Calculated properties

Task: estimate the GGA-PBE result for Ga5PAs2Sb2 (space group R3m) (under 6 GPa pressure).
Answer: length of lattice vector a 4.039 Å, length of lattice vector c 49.66 Å, calculated density 5.488 g/cc, mean NN distance 2.428 Å, distance from arsenic to the closest atom in its first coordination shell 2.413 Å and distance from As to its farthest first-shell neighbor 2.455 Å

Task: estimate the GGA-PBEsol result for Tl3SbS3 (space group R3m).
Answer: V/N 26.5 Å3/atom

Task: estimate the GGA-PBEsol result for Li2GaInO4 (space group C2/m) (remark: doubtful).
Answer: hole effective mass (harmonic mean over directions) 1.282 m_e

Q: What does PBE0@PBE give for WMo3SeTe7 (space group P3m1)?
A: The calculated minimum vertical band gap is 1.933 eV.